crystal & system & theory & remark & initial-state ΔBE(Zn 1s) vs. the Zn mean in the defect-free film [eV] & defect-induced initial-state shift in the Zn 1s binding energy of the same atom [eV] \\
\hline
low-density amorphous InGaZnO$_{4}$ (4.75 g/cm³) & Zn atom (bonded to 4 O; 3.77 Å from the defect) at interstitial H (charge -1; as a hydroxyl; nearest metals Ga at 2.3 Å, Zn at 2.5 Å, Ga at 2.7 Å, Ga at 2.8 Å and Zn at 3.0 Å) & r2SCAN & not checked against measurements; a learned potential made the glass; it may ionize in a larger cell; metals trap two of the electrons, and in HSE06 such forms are almost never as stable as charge +1; includes a lasting rearrangement of the glass; without the cell's charged background, about 0.2 eV higher per unit of positive charge; with the core hole its sign may differ & 0.08 & -0.27 \\
amorphous oxide with a metal composition of In:Ga:Zn = 1:3:2 & Zn atom (with a share of the trapped electrons; neighbours O at 1.96, 2.05 and 2.07 Å; nearest metal In at 2.67 Å; 2.99 Å from the defect) at interstitial H (charge -1; as a hydroxyl; nearest metals Ga at 2.4 Å, Zn at 2.6 Å, In at 2.9 Å, Zn at 3.0 Å and Zn at 3.0 Å) & r2SCAN & not checked against measurements; a learned potential made the glass; metals trap two of the electrons, and in HSE06 such forms are almost never as stable as charge +1; includes a lasting rearrangement of the glass; without the cell's charged background, about 0.2 eV higher per unit of positive charge; with the core hole its sign may differ & 0.92 & 0.50 \\
amorphous In-Zn oxide (In:Zn = 1:3) & Zn atom (bonded to 4 O; 2.34 Å from the defect) at an O vacancy holding one H (charge +1; as H on metal; the missing O was bonded to 1 In and 3 Zn; nearest metals In at 1.9 Å, Zn at 2.0 Å, Zn at 2.0 Å, Zn at 2.3 Å and Zn at 3.4 Å) & r2SCAN & not checked against measurements; a learned potential made the glass; includes a lasting rearrangement of the glass; without the cell's charged background, about 0.2 eV higher per unit of positive charge; with the core hole its sign may differ & 0.26 & 0.01 \\
amorphous oxide with a metal composition of In:Ga:Zn = 5:1:3 & Zn atom (bonded to 4 O; 3.20 Å from the defect) at an O vacancy holding one H (charge +1; as H on metal; the missing O was bonded to 2 In and 1 Zn; nearest metals In at 2.1 Å, In at 2.1 Å, Zn at 2.2 Å, In at 3.2 Å and Zn at 3.2 Å) & r2SCAN & not checked against measurements; a learned potential made the glass; without the cell's charged background, about 0.2 eV higher per unit of positive charge; with the core hole its sign may differ & 0.17 & -0.02 \\
amorphous oxide with a metal composition of In:Ga:Zn = 1:1:4 & Zn atom (bonded to 4 O; 3.64 Å from the defect) at an O vacancy holding one H (charge -1; as H on metal; the missing O was bonded to 1 Ga and 3 Zn; nearest metals Ga at 1.7 Å, Zn at 2.0 Å, Zn at 2.5 Å, Zn at 2.6 Å and Zn at 3.3 Å) & r2SCAN & not checked against measurements; a learned potential made the glass; it may ionize in a larger cell; metals trap two of the electrons, and in HSE06 such forms are almost never as stable as charge +1; includes a lasting rearrangement of the glass; without the cell's charged background, about 0.2 eV higher per unit of positive charge; with the core hole its sign may differ & 0.28 & 0.13 \\
amorphous In-Ga-Zn oxide (In:Ga:Zn = 1:1:2) & Zn atom (neighbours O at 1.92, 1.93 and 2.04 Å; H at 1.70 Å; nearest metal Zn at 2.94 Å; 1.7 Å from the defect) at an O vacancy holding two H (charge 0; as two H on metals; the missing O was bonded to 2 In and 2 Zn; nearest metals Zn at 2.1 Å, Zn at 2.2 Å, In at 2.2 Å, In at 2.5 Å and Zn at 3.5 Å) & r2SCAN & not checked against measurements; a learned potential made the glass; with the core hole its sign may differ & 0.22 & 0.21 \\
amorphous oxide with a metal composition of In:Ga:Zn = 2:1:2 & Zn atom (bonded to 5 O; to 4 O without the defect; 3.84 Å from the defect) at interstitial H (charge +1; as a hydroxyl; nearest metals In at 2.5 Å, Ga at 2.7 Å, In at 2.7 Å, In at 2.9 Å and Ga at 2.9 Å) & r2SCAN & not checked against measurements; a learned potential made the glass; without the cell's charged background, about 0.2 eV higher per unit of positive charge; with the core hole its sign may differ & 0.23 & -0.01 \\
amorphous oxide with a metal composition of In:Ga:Zn = 3:1:2 & Zn atom (bonded to 4 O; 2.90 Å from the defect) at an O vacancy (charge +2; the missing O was bonded to 3 In and 1 Zn; nearest metals In at 2.4 Å, In at 2.4 Å, In at 2.4 Å, Zn at 2.9 Å and In at 3.2 Å) & r2SCAN & not checked against measurements; a learned potential made the glass; without the cell's charged background, about 0.2 eV higher per unit of positive charge; with the core hole its sign may differ & 0.28 & -0.08 \\